Calculated properties

Formula  Space group  System  Theory  Remark  Result
trigonal HfReS2Se2  P-3m1  -  r2SCAN+SOC  -  density of states within about 0.2 eV of the Fermi level 0.491 states/eV per atom; largest spin moment on one atom 1.468 μB; largest orbital moment on one atom, in size 0.107 μB
monoclinic ZrNbSe4  P2/m  uniaxially strained by +3% along [001]  rev-vdW-DF2  -  density of states within about 0.2 eV of the Fermi level 0.457 states/eV per atom; energy relative to the unstrained cell 6.746 meV/atom; uniaxial stress, positive in tension 3.209 GPa
monoclinic HgSnAs  C2  -  DFT-r2SCAN  -  density of states within about 0.2 eV of the Fermi level 0.358 states/eV per atom
CuAl6  C2/m  at 15 GPa  rSCAN  -  density of states within about 0.2 eV of the Fermi level 0.279 states/eV per atom
tetragonal CeNi2P2  I4/mmm  (100) plane strained biaxially by -1.6%  DFT-PBEsol  doubtful: the average over energy may be far from the value at the Fermi level itself, and can even change the other way  density of states within about 0.2 eV of the Fermi level 0.943 states/eV per atom
rhombohedral Ag2IrBr6  R-3  fixed Ag2IrCl6 cell  BEEF-vdW  -  density of states within about 0.2 eV of the Fermi level 0.962 states/eV per atom
monoclinic GeSn5C2  Pm  -  BEEF-vdW  doubtful: the k-mesh, or the interpolation on it, may be too coarse  density of states within about 0.2 eV of the Fermi level 0.441 states/eV per atom
Pd4Ag5  C2/m  -1.5% biaxial strain in the (001) plane  DFT-r2SCAN  -  density of states within about 0.2 eV of the Fermi level 0.288 states/eV per atom; energy relative to the unstrained cell 4.187 meV/atom; mean in-plane stress, positive in tension -2.727 GPa
cubic Ca3CdO  Pm-3m  -  r2SCAN-L  -  density of states within about 0.2 eV of the Fermi level 0.555 states/eV per atom
ZrAgZn  P-62m  +3.6% shear strain between [0001] and [1-100]  WC  -  density of states within about 0.2 eV of the Fermi level 0.814 states/eV per atom
rhombohedral Nb3CrC3  R3m  -  SCAN  -  density of states within about 0.2 eV of the Fermi level 0.271 states/eV per atom
Fe4CoMn4  I4/mmm  -  DFT-PBEsol  -  density of states within about 0.2 eV of the Fermi level 1.699 states/eV per atom
tetragonal Ru5Au  P4/mmm  -  MS0  -  density of states within about 0.2 eV of the Fermi level 1.040 states/eV per atom
WRuCu  I4mm  -  AM05  -  density of states within about 0.2 eV of the Fermi level 0.902 states/eV per atom; mean Fermi velocity 2.211 10⁵ m/s
orthorhombic Sc5AsSe4  Immm  -  HSE03  -  density of states within about 0.2 eV of the Fermi level 0.459 states/eV per atom
rhombohedral CoSc2O  R-3m  -  DFT (LDA)  -  density of states within about 0.2 eV of the Fermi level 0.690 states/eV per atom; mean Fermi velocity 3.087 10⁵ m/s
tetragonal ScPt2Zn  P4/mmm  -  DFT (LDA)  -  density of states within about 0.2 eV of the Fermi level 0.274 states/eV per atom
monoclinic LaYFe2CSi2  Cm  uniaxially strained by -2.4% along [010]  HSE03  -  density of states within about 0.2 eV of the Fermi level 0.304 states/eV per atom; energy relative to the unstrained cell 6.451 meV/atom; uniaxial stress, positive in tension -5.059 GPa
CaCu4As2  R-3m  -  WC  -  density of states within about 0.2 eV of the Fermi level 0.220 states/eV per atom
tetragonal Y2Co4Si3P  P4mm  -  mBEEF  -  density of states within about 0.2 eV of the Fermi level 0.435 states/eV per atom; spin polarisation near the Fermi level 19.96 %; largest spin moment on one atom 0.655 μB
monoclinic Y2CoMnCSi2  Cm  uniaxially strained by -3% along [001]  OFR2  -  density of states within about 0.2 eV of the Fermi level 0.401 states/eV per atom
tetragonal K2WCl4I2  I4/mmm  -  LAK  -  density of states within about 0.2 eV of the Fermi level 0.979 states/eV per atom
MnP-type zirconium monotelluride  -  -  MS-PBEl  -  density of states within about 0.2 eV of the Fermi level 0.401 states/eV per atom
Ba4RhP  C2/m  +1.6% biaxial strain in the (001) plane, other dimensions held  DFT-r2SCAN  -  density of states within about 0.2 eV of the Fermi level 0.605 states/eV per atom; energy relative to the unstrained cell 1.423 meV/atom; mean in-plane stress, positive in tension 0.401 GPa